Task: estimate the RPBE on r²SCAN geometries result for a Be_{Ru} center in Al3Ru2 (I4/mmm) (rich limits set by the pure elements or spontaneous vacancies, ignoring other compounds) (remark: not checked against measurements).
Answer: dissolution energy of Be from bulk Be (Ru-rich) 1.87 eV and dissolution energy of Be from bulk Be (Al-rich) 0.18 eV

Q: What does RPBE on r²SCAN geometries give for a Mn_{i} center in TaN (P-62m) (remark: not checked against measurements; may not be converged with the cell's size)?
A: The solution energy of Mn relative to bulk Mn is 6.58 eV.